crystal & system & functional & remark & result \\
\hline
N dangling bond (backed by two Si) near the interface of Si$_3$N$_4$ on the polar faces of GaN & 2.7 Å into the amorphous Si3N4 from interface 1, the Ga face, (0001), of GaN against Si3N4, total charge 0, reaction: N• + H2 → N-H + H & r²SCAN & one path at one site in one model; the released atom ends up bonded, not free; not checked against measurements & E$_{TS}$ − E$_{IS}$ 0.33 eV; activation energy for the reverse reaction, E$_a$,r 1.80 eV; reaction energy -1.47 eV \\
w-AlN:Sc with Sc at 33.3% of cation sites & (0001) film, +2% biaxial strain, one Al$_{32}$Sc$_{16}$N$_{48}$ SQS & r²SCAN & not checked against measurements & low-frequency dielectric constant for E ⊥ c, clamped cell 9.76; static relative permittivity ε$_r$ along c at constant strain 14.81 \\
one Zn atom on a free-standing 1H-MoSe$_2$ monolayer with a top-bottom Se vacancy pair at the closest possible separation & - & RPBE on r2SCAN+rVV10 geometries & not checked against measurements; assumes that the spin changes freely & through-sheet diffusion barrier from where the atom lands 2.56 eV \\
Ga$_2$O$_3$ in the amorphous state & O atom (neighbours Ga at 1.87 Å (which has 4 O), Ga at 1.89 Å (5 O), Ga at 2.07 Å (6 O), Ga at 2.32 Å (5 O)), defect-free quenched configuration #4, spectral broadening 1 eV, measured ZnO peak used as the energy calibration standard & r2SCAN with a full core hole & such values missed their lab check; a learned potential made the glass & oxygen K-edge XAS onset (0.25 Mb cross-section threshold) 532.77 eV; absorption-weighted mean photon energy ⟨E⟩ at the O K edge from 528 to 548 eV 538.91 eV; O K-edge XAS peak position (1st of 3 peaks) 534.4 eV; O K-edge photoabsorption peak location (no. 2 of 3) 537.7 eV; O K-edge XANES peak position (peak 3 of 3) 540.5 eV \\
strontium- and silicon-codoped wurtzite AlN, with 8.33% and 8.33% of cation sites occupied, respectively & stress-free, Al$_{40}$Sr$_4$Si$_4$N$_{48}$ SQS supercell, one configuration & DFT-LDA & - & low-frequency dielectric constant for E ⊥ c, clamped cell 9.10; static relative permittivity ε$_r$ along c at constant strain 11.18 \\
aqueous cleavage of the Ge-F bond of [GeF5-F]²⁻ by water & 3 further explicit waters, in pure water, dissociative path & PBE0-D3(BJ)/SMD//B3LYP-D4 & this method missed its lab check; continuum solvation is poor at so high a charge & ΔG of the reactant complex vs. separated reactants (25 °C) 6.2 kJ/mol; Gibbs energy of the first transition state relative to the separated reactants (Ge-F breaks, 25 °C) 87.6 kJ/mol; ΔG(separated reactants → intermediate) for bond cleavage without replacement at 25 °C 80.1 kJ/mol; G$_{rel}$ of the product complex (25 °C, reference: infinitely separated reactants) 28.1 kJ/mol \\
bare Ru(0001) & reaction C3H8ClSi* + H2 → SiMe3Cl + H* at a full inhibitor layer of chlorotrimethylsilane (bound by SiMe3Cl → SiC3H8Cl* + ½ H2; 1.9 per nm²), 1.57 nm² cell, gas at 10 Pa & transition-state theory on rev-vdW-DF2//r2SCAN+rVV10 & r2SCAN+rVV10 missed its lab check on layers' densities and losses; a barrierless path may exist; a higher saddle may lie on the way; some of the layer's molecules broke further as it was packed; the loss may only thin the layer; the reference surface relaxed to a lower form; the surface rearranged as it relaxed & log10 of the site-normalized net reaction rate in s⁻¹ at 150 °C, with competing channels neglected -1.6; log10 of the site-normalized net reaction rate in s⁻¹ at 250 °C, with competing channels neglected -0.6; log10 of the site-normalized net reaction rate in s⁻¹ at 350 °C, with competing channels neglected 0.0; log10 of the site-normalized net reaction rate in s⁻¹ at 450 °C, with competing channels neglected 0.5 \\
the gas-phase reaction [InH2(OEt)]2 → 2 InH2(OEt) & - & ωB97M(2)//PBE0-D3(BJ) & not checked against measurements & dissociation enthalpy at 298 K 214.0 kJ/mol \\